Simulation summary

Formula; Space group; System; Functional; Remark; Static dielectric constant; expt.
α-TeO2; -; +1.6% biaxial strain in (001), no Poisson relaxation; DFT-PBE; -; 24.3; unstrained TeO2 (P41212): static permittivity 23.44 (single crystal)
Cu2WS4; P-42m, no. 111; +3% biaxial strain in (001), no Poisson relaxation; PBE+D3(BJ); -; 6.4; -
scheelite-type ThGeO4; -; -1.5% biaxial strain parallel to (001); DFT-PBEsol; -; 20.2; -
LaLuO3; P3m1, no. 156; -; DFT-PBE; -; 23.6; LaLuO3 (perovskite, Pnma): static permittivity 22 (single crystal)
WMoS4; P-3m1, no. 164; -0.5% biaxial strain parallel to (0001); PBE+D3(BJ); -; 12.2; -
KSn2Cl5; I4/mcm, no. 140; pressure: 4 GPa; DFT-r2SCAN; -; 38.8; -
zinc-blende CdS; F-43m; +1% biaxial strain in the (001) plane; DFT-PBE; doubtful; 10.4; unstrained CdS (P63mc): static permittivity 9.02 (single crystal, 300 K, component for shear acoustic mode)
SnGeSe4; I-4, no. 82; +1.5% biaxial strain parallel to (001); DFT-PBE; -; 10.4; -
Ba4PdO6; R-3c, no. 167; -; DFT-PBE; doubtful; 21.7; -
rutile SnO2; -; -; DFT (LDA); doubtful; 11.8; static permittivity 9 (ceramic)
Ca3PCl3; Pm-3m; +2.4% shear strain between [110] and [001]; DFT-PBEsol; -; 10.4; -
InAlN2; P3m1, no. 156; -; DFT-PBE; doubtful; 11.3; -